| formula | space group | functional | enthalpy of formation [eV per atom] |
|---|---|---|---|
| GaPaF6 | Fm-3m | r2SCAN | -3.38 |
| La3Ni2Rh4 | P-1 | r2SCAN | -0.61 |
| Sc12HfIn3 | P4/mmm | r2SCAN | -0.24 |
| Rb2NaPuBr6 | P21/c | r²SCAN+rVV10 | -1.96 |
| Na3Hg2RhO6 | C2/m | r2SCAN | -1.01 |
| NiRu2Ir9 | P4/mmm | r2SCAN | -0.02 |
| Sr2YGaCr2O7 | Ima2 | r²SCAN+U | -2.76 |
| LaScPt2Zn | I-4m2 | r2SCAN | -1.07 |
| Rb2VCl4 | I4/mmm | r²SCAN+U+rVV10 | -2.00 |
| Ba3MgSn3 | C2/m | r2SCAN | -0.75 |
| KTlAs2O7 | P1 | r2SCAN | -1.39 |
| HgZn2In2I6 | P-1 | r²SCAN+rVV10 | -0.52 |
| Sc2Fe3Si | P63/mmc | r2SCAN | -0.43 |
| K3U2HfS6 | C2/m | r2SCAN | -1.75 |
| Ba2InTaO6 | Fm-3m | r2SCAN | -2.98 |
| YFe3Ge2 | P63/mmc | r2SCAN | -0.38 |